H_O in a-InGaZnO4 (cooling rate 3 K/ps) (charge -1, with H bonded to Zn at 1.66 Å, In at 2.12 Å, and 2.50 Å from the nearest O) was studied in DFT (r2SCAN) (remark: a learned potential made the glass; this method's wavenumbers just missed their lab check), where its highest harmonic wavenumber of H equals 1338 cm-1 and its q_Bader(H) equals -0.46 e.
Within BEEF-vdW on rev-vdW-DF2 geometries, an ordered monolayer of the amine C10H6F17N (R-NH2 → RNH2*, R = 1H,1H,2H,2H-perfluorodecyl) on clean Mo(110) (2.38 molecules per nm², 1 per cell) (remark: this kind of calculation missed its lab check; such changes were mostly too negative) is found to have a ΔWF upon coating of -1.00 eV.
Within rev-vdW-DF2, the band of the antisymmetric Si-Cl stretch of Cl bonded to Si (one mode per cell) at the reacting site after the step SiH2Cl2(g) → SiHCl2* + H* (at the two atoms of one dimer (bare Ge and bare Ge)) on clean 2×1-reconstructed Si(001) surface (2.4 nm² cell) (remark: not checked against measurements; the product may have lower forms) is found to have an infrared band strength per cell for out-of-plane polarisation of 0.7 km/mol.
Within DFT (r2SCAN), a Ga atom (bonded to 4 O; 2.77 Å from the defect) at an O vacancy holding one H (charge +1; as H on metal; the missing O was bonded to 2 Ga and 1 Zn; nearest metals Ga at 1.8 Å, Zn at 2.2 Å, Ga at 2.8 Å, Ga at 3.1 Å and Ga at 3.3 Å) in amorphous Ga-Zn oxide (Ga:Zn = 2:1) (remark: not checked against measurements; a learned potential made the glass; without the cell's charged background, about 0.2 eV higher per unit of positive charge; with the core hole its sign may differ) is found to have an initial-state Ga 1s core-level shift (CLS) from the mean Ga binding energy in the defect-free film of 0.88 eV and a Ga 1s BE shift (initial state only, same atom, defective minus pristine) of 0.67 eV.
Within transition-state theory on HSE06-D3(BJ)//r2SCAN+rVV10, the reaction N-[C3H7Cl2Si]* + MoCl5 → N-MoCl4* + [C3H7Cl2Si]Cl at a full inhibitor layer of trichloro(propyl)silane (bound by Si(nPr)Cl3 + H* → SiC3H7Cl2* + HCl; 2.6 per nm²) on a-Si3N4 slab terminated by NH2 (4.3 nm⁻²) and NH (4.3 nm⁻²) (1.16 nm² cell, gas at 10 Pa) (remark: not checked against measurements; from a constrained structure, not a true saddle; its edge-sharing tetrahedra may be unusually reactive; its electronic state is in doubt; one patch of a glass that a learned potential made; the final products' energy is unknown; the slab has a lower form; with estimated vibrations) is found to have a log10 of the site-normalised net rate (s⁻¹) at 250 °C, parallel reactions not considered of -29.6, a log10 of the site-normalised net rate (s⁻¹) at 400 °C, parallel reactions not considered of -23.5 and a log10 of the site-normalised net rate (s⁻¹) at 550 °C, parallel reactions not considered of -19.5.
polar orthorhombic (Pca21) HfO2 with Y on 12.5% of the cation sites and Ta on 12.5% of the cation sites (stress-free, one quasi-random Hf24Y4Ta4O64 cell, single domain, axis 1 the long one and 3 along the polarization as counted from fluorite) was studied in DFT (r2SCAN) (remark: not checked against measurements), where its 33 component of the piezoelectric stress tensor e equals -1.46 C/m2, its 31 component of the piezoelectric stress tensor e equals -2.20 C/m2, its 32 component of the piezoelectric stress tensor e equals -1.57 C/m2, its 15 component of the piezoelectric stress tensor e equals -0.35 C/m2 and its 24 component of the piezoelectric stress tensor e equals 0.68 C/m2.
Within rev-vdW-DF2//r2SCAN+rVV10, the reaction Mg(C5H5)2(g) + H* → MgC5H5* + C5H6(g) (exchange with a surface group; the molecule's C atom bonds to the surface group's H atom, and the rest of the molecule stays on the surface) at a surface N atom on H-passivated In0.25Ga0.75N(000-1) (H on three top atoms in four, 1.11 nm² cell) (remark: not checked against measurements; a higher saddle may lie on the way; a lower path may exist; one random arrangement of the alloy) is found to have an activation energy with respect to the adsorbed reactant of 2.31 eV, an apparent activation energy (TS relative to the separated reactants) of 1.30 eV, an Eb,rev referenced to the adsorbed products of 1.70 eV and an energetic span δE, max(Ej − Ei) with state j after state i, desorption included of 2.31 eV.
Hg on Si's site in 4H-SiC (space group P63mc) (on the hexagonal site of Si, net spin 3 μB at charge +1 and 2 μB at charge 0) was studied in DFT (r2SCAN) (remark: such values missed their lab check), where its emission linewidth at 0 K for electron capture by the +1 charge state equals 0.30 eV.